DFT results

formula & space group & system & method & remark & result \\
\hline
Ba6NiAu & P-31c & +2.25% shear strain between [1-100] and [0001] & DFT (r2SCAN) & - & mean nearest-neighbour distance 3.134 Å; minimum distance from Ni to its nearest neighbors 3.094 Å; distance from Ni to its farthest first-shell neighbor 3.141 Å \\
NaGaCl3Br & Cm & Cm order with 50% unlike pairs & hybrid DFT (HSE06) & doubtful: it includes the strain energy of another functional's geometry & E − E(P1 ordering) -0.001 meV/atom \\
Y3Ge7 & Cmmm & - & PET-OMat-S (machine-learned potential) & - & E_form -0.55 eV/atom \\
Sc2Hf6AsP3 & Amm2 & - & LAK & - & electronic density of states near the Fermi level (within about 0.4 eV) 0.568 states/eV per atom \\